Simulation summary

Crystal; Symmetry; Case; Method; Remark; Result
m-phase Hf0.5Zr0.5O2 (P21/c) with a germanium content of 25% of all cations; -; 0 GPa, Hf12Zr12Ge8O64 quasirandom supercell, single configuration; r²SCAN; "not checked against measurements; the monoclinic phase is strongly distorted"; mean optical permittivity 4.60
4H-SiC; -; substitutional Cd impurity at the Si site (Cd(Si)), Si(h) site, total magnetization 3 μ_B (q = +1) and 2 μ_B (q = 0); HSE; -; "transition level above valence band (+1/0) 0.47 eV; transition level below conduction band (+1/0) 2.67 eV"
polar Pca2₁ phase of HfO2 with 6.25 cat.% Al and compensating vacancies on 1.56% of O sites, the Al filling adjacent cation planes perpendicular to b in turn; -; unstressed, Hf30Al2O63 simulation cell, uniform polarization switching through a tetragonal intermediate structure; r²SCAN; "the same calculation in r2SCAN+rVV10 missed its lab check; real films switch at far lower fields"; "intrinsic coercive field from the path's steepest slope (forward) 11.3 MV/cm; intrinsic coercive field from the path's steepest slope (backward) 5.9 MV/cm"
bare CoSi2(111), ending in a Si-Co-Si trilayer; -; "F atom (in FS; bonded to S) of reacted SF4 (split into FS (on Co and Si) and 3 × F (on Si)), coverage 0.91 per nm²"; r²SCAN ΔSCF on r²SCAN+rVV10 geometries; "its lab check passed, but had no case like this; other products may be lower"; core-level F 1s binding energy (from the Fermi level, calibrated to one measured line) 684.34 eV
interstitial W inside the layer in free-standing monolayer WSe2 (2H) under 4% biaxial tension; -; -; r²SCAN+rVV10; not checked against measurements; "formation energy when neutral (from bcc W) 3.27 eV; formation energy when neutral (W-rich) 3.27 eV; formation energy when neutral (Se-rich) 4.75 eV"
the reaction SiH3Cl* → SiH2Cl* + H* on Si-terminated NbSi2(10-12); -; -; optB88-vdW//rev-vdW-DF2; the same calculation in rev-vdW-DF2 missed its lab check; "activation barrier from the adsorbed reactant 0.03 eV; energy of the transition state relative to the gas-phase reactant -0.81 eV"
AlN(0001), with NH2 on three in four of the top Al atoms and NH3 on the rest, carrying the product of Mo(CO)6 → Mo(CO)5* + CO; -; reaction Mo(CO)5* + H2 → Mo(CO)4(H2)* + CO, cell footprint 1.00 nm²; ωB97M-V//r²SCAN+rVV10; "not checked against measurements; a lower path may exist; the ligand could probably leave far faster unaided; the polar slab has an unscreened field; the saddle may be that of another motion"; "activation barrier (from the adsorbed state) 1.25 eV; transition-state energy (relative to the separated reactants) 1.16 eV"
gas-phase reaction Ta(NtBu)(NEtMe)3 + NH3 → Ta(NtBu)(NH2)(NEtMe)2 + HNEtMe; -; -; ωB97M(2)//PBE0-D3(BJ); not checked against measurements; reaction enthalpy at 298 K 11.0 kJ/mol
gas-phase dissociative ionization e⁻ + BaMe → Ba + CH3⁺ + 2 e⁻; -; -; r²SCAN-D4//ωB97X-D3(BJ); not checked against measurements; thermochemical threshold energy at 0 K 12.19 eV
clean W(110) surface; -; "reaction Hf(OtBu)4 → C16H35HfO4* + H* (by C-H scission; Hf(OtBu)4 = tetrakis(tert-butoxo)hafnium) at a full inhibitor layer of acetic acid (bound by AcOH → C2H3O2* + ½ H2; 7.4 per nm²), less one molecule per cell,, cell footprint 1.48 nm²"; r²SCAN+rVV10; -; "reacting C-H distance at the transition state 1.85 Å; reacting H-W distance at the transition state 1.82 Å; reacting C-W distance at the transition state 2.55 Å"
non-crystalline SiO2 with 4.1 surface OH per nm²; -; "reaction O-H* + (O)2InMe* → (O)3In* + CH4 (later ligand exchange; following O-H* + InMe3 → O-InMe2* + CH4 and then O-H* + O-InMe2* → (O)2InMe* + CH4; the grafted In is bonded to two O of the surface), cell cross-section 1.45 nm² parallel to the surface"; r²SCAN+rVV10; one patch of a glass that a learned potential made; "Bader charge of the reacting O atom at the transition state -1.45 e; Bader charge of the reacting H atom at the transition state 0.45 e; Bader charge of the reacting In atom at the transition state 1.88 e; Bader charge of the reacting C atom at the transition state -0.50 e"
amorphous InGaZnO4 of low density (4.75 g/cm³); -; "O atom (bonded to 1 In, 1 Ga and 1 Zn; 3.31 Å from the defect) at an O vacancy (charge 0; the missing O was bonded to 1 In and 3 Zn; nearest metals Zn at 1.6 Å, In at 1.6 Å, Zn at 2.3 Å, Zn at 3.0 Å and Zn at 3.1 Å)"; HSE06 on r²SCAN geometries; "such values missed their lab check; a learned potential made the glass; includes a lasting rearrangement of the glass"; quadrupole coupling C_Q of ¹⁷O 4.56 MHz
unsupported (100) nanosheet comprising 8 cationic layers of t-ZrO2 (P42/nmc); -; Miller indices referred to a 3.6 × 3.6 × 5.2 Å cell, 5 H2O adsorbed per 37 Å² surface cell on each side; PBEsol on r²SCAN+rVV10 geometries; not checked against measurements; "energy relative to the bulk monoclinic (P21/c) phase and free H2O at 0 K -179.1 meV per cation; energy of the crystal that it was cut from relative to the bulk monoclinic (P21/c) phase 78.7 meV per cation"
vacancy of Cl in free-standing monolayer ZrNCl (β); -; -; dielectric-dependent range-separated hybrid r²SCAN; "a shallow level, mostly set by the cell's size; depends on the cell's size; such values missed their lab check"; "transition level above valence band (+1/0) 3.06 eV; transition level below conduction band (+1/0) 0.82 eV; transition level relative to the vacuum level (+1/0) -4.91 eV"
amorphous Si3N4 with 4.3 NH2 and 4.3 NH per nm²; -; reaction N-H* + SiH(NMe2)3 → N-Si(NMe2)3* + H2 (SiH(NMe2)3 = tris(dimethylamino)silane), 1.16 nm² cell; r²SCAN+rVV10; "its edge-sharing tetrahedra may be unusually reactive; one patch of a glass that a learned potential made; the slab has a lower form"; length of the new Si-N bond in the product 1.71 Å
Ru(cyclo[CCHCHCHCH]) adsorbed on Ru/Si-terminated CsCl-type RuSi(110); -; -; RPBE//rev-vdW-DF2; the same calculation in rev-vdW-DF2 missed its lab check; formation energy (against Ru(s), CH4(g) and H2(g)) 7.58 eV
hydroxylated α-Al2O3(0001), with 15.3 bridging OH per nm²; -; "N atom (in C4H12NSi; bonded to 2 C and Si; accepting an H bond from O) of the adsorbed product of the step O-H* + SiMe2(NMe2)2 → O-SiMe2(NMe2)* + HNMe2, coverage 0.73 per nm²"; r²SCAN on r²SCAN+rVV10 geometries; the product may have lower forms; "Bader charge of N (ground state) -1.54 e; Bader charge of N (with the core hole, counting its charge) -1.33 e; adsorbate's gain of Bader electrons with the core hole (which overstates the charge transfer) 0.13"
amorphous Ga-Zn oxide (Ga:Zn = 5:1); -; "Ga atom (neighbours O at 1.78, 1.80 and 1.83 Å; nearest metal Ga at 2.77 Å; 1.9 Å from the defect) with the most spin in its sphere at an O vacancy (charge +1; the missing O was bonded to 2 Ga and 1 Zn; nearest metals Ga at 1.9 Å, Ga at 1.9 Å, Zn at 2.6 Å, Ga at 3.1 Å and Ga at 3.3 Å)"; LAK on r²SCAN geometries; "a learned potential made the glass; this form is never the stable one in HSE06"; "net s spin on the atom (in its PAW sphere) 0.037 electrons; net p spin on the atom (in its PAW sphere) 0.083 electrons; net d spin on the atom (in its PAW sphere) 0.018 electrons"
H_fcc/Ru(0001) at θ_H = 1; -; "N atom (bonded to 3 C; one of 2 alike) of intact adsorbed 1,3-dimethylimidazol-2-ylidene, θ = 0.99 nm⁻²"; r²SCAN+rVV10; at best metastable, as a reacted form is lower; "shortest bond length N-C 1.38 Å; longest bond length N-C 1.45 Å; height above the adsorbate-free surface's top heavy atom 3.6 Å"
aqueous [WO(O2)(OH)2(H2O)2]; -; "pentagonal bipyramidal, singlet, ligand bound by 2 O; ligand, in any protonation state: peroxide"; B3LYP-D4/C-PCM with 12 explicit outer waters; -; "mean bond length from W to the ligand's O 1.969 Å; mean bond length from W to oxo 1.739 Å; mean bond length from W to hydroxide 1.964 Å; mean bond length from W to water 2.192 Å; number of hydrogen bonds donated to the outer waters 5; number of hydrogen bonds accepted from the outer waters 5"
gas-phase dissociation MeOH → OCH3 + H; -; parent molecule: methanol; CCSD(T)//ωB97X-D3(BJ); not checked against measurements; bond dissociation energy at 0 K 4.44 eV
gas-phase reaction SiH3(NH2) → SiH2(NH2) + H; -; -; CCSD(T)//PBE0-D3(BJ); -; bond dissociation enthalpy at 298 K 380.0 kJ/mol
monoclinic HfO2; P21/c; Au interstitial (Au(i)), spin-1/2 center with charge 0 and roughly C1 symmetry; PBEsol on HSE06 geometries; this charge is never the stable one; "net spin on all the Au atoms 0.27 electrons; net spin on all the Hf atoms 0.18 electrons; net spin on all the O atoms 0.56 electrons"
SiH4 adsorption complex on clean Rh(111); -; coverage 1.01 per nm², reacted: split into SiH (on Rh) and 3 × H (on Rh), 3 Si-H bonds opened; rev-vdW-DF2; -; shortest bond from adsorbate Si to surface Rh 2.29 Å